{"formula": "MgNiFe4O8", "sg": "R3m", "xc": "r²SCAN+U", "hole effective mass in the ab plane [mₑ]": 4.2, "m*h,∥c [mₑ]": 2.4}
{"formula": "MgZn3F8", "sg": "Cm", "xc": "r²SCAN", "m*h,∥c [mₑ]": 2.1, "mh* (∥ b) [mₑ]": 4.3}
{"formula": "KCdGeBr5", "sg": "C2/c", "xc": "r²SCAN+rVV10", "effective mass of holes at 2° to the c-axis [mₑ]": 0.34, "mh* (∥ b) [mₑ]": 6.0, "m* of holes at 2° from the normal to (100) [mₑ]": 14}
{"formula": "Bi2NiTiO6", "sg": "R3", "xc": "r²SCAN+U", "hole effective mass in the ab plane [mₑ]": 2.4, "m*h,∥c [mₑ]": 12}
{"formula": "Ag2HfAs2O6", "sg": "C2/m", "xc": "r²SCAN", "m* of holes at 18° from the normal to (100) [mₑ]": 0.67, "mh* (∥ b) [mₑ]": 1.1, "effective mass of holes at 18° to the c-axis [mₑ]": 2.1}
{"formula": "colquiriite-type LiCaNiF6", "xc": "r²SCAN+U", "hole effective mass in the ab plane [mₑ]": 8.9}
{"formula": "K2TbTmTe4", "sg": "P2/m", "xc": "r²SCAN+rVV10", "hole eff. mass (a direction) [mₑ]": 0.37, "mh* (∥ b) [mₑ]": 0.37, "hole effective mass perpendicular to the ab plane [mₑ]": 2.3}
{"formula": "RbVBr3", "sg": "P63/mmc", "xc": "r²SCAN+U+rVV10", "hole effective mass in the ab plane [mₑ]": 7.9, "m*h,∥c [mₑ]": 4.9}
{"formula": "BiVO4", "sg": "C2", "xc": "r²SCAN", "effective hole mass along a direction 5° from the a axis [mₑ]": 1.3, "mh* (∥ b) [mₑ]": 3.0, "effective hole mass along a direction tilted 5° from the normal to the a–b plane [mₑ]": 16}
{"formula": "PuWO6", "sg": "R-3", "xc": "r²SCAN", "hole effective mass in the ab plane [mₑ]": 11, "m*h,∥c [mₑ]": 12}
{"formula": "C23H29O4P", "sg": "P1", "xc": "r²SCAN+rVV10", "effective hole mass along a direction 4° from the a axis [mₑ]": 7.3, "effective hole mass 9° away from the [01−1] direction [mₑ]": 44}
{"formula": "Sr3Ca2Si2N6", "sg": "C2/c", "xc": "r²SCAN", "effective hole mass along a direction 5° from the a axis [mₑ]": 0.67, "effective hole mass along a direction tilted 5° from the normal to the a–b plane [mₑ]": 1.6, "mh* (∥ b) [mₑ]": 5.4}
{"formula": "AlVO4", "sg": "I-4", "xc": "r²SCAN", "hole effective mass in the ab plane [mₑ]": 2.4, "m*h,∥c [mₑ]": 2.8}
{"formula": "shirokshinite (KNaMg2Si4O10F2)", "xc": "r²SCAN", "effective hole mass along a direction 2° from the a axis [mₑ]": 4.0}
{"formula": "Cu(IO3)(OH)", "sg": "Pnma", "xc": "r²SCAN+rVV10", "mh* (∥ b) [mₑ]": 5.6, "hole eff. mass (a direction) [mₑ]": 8.6, "m*h,∥c [mₑ]": 35}
{"formula": "Co2MnO6", "sg": "P-1", "xc": "r²SCAN+U+rVV10", "effective hole mass 5° away from the [011] direction [mₑ]": 1.5, "effective hole mass 11° away from the [1−11] direction [mₑ]": 2.1, "m* of holes at 28° from the normal to (100) [mₑ]": 3.3}